Computed values

crystal, symmetry, functional, formation energy [eV/atom]
Cs2TlAsTe3, P213, r2SCAN+rVV10, -0.7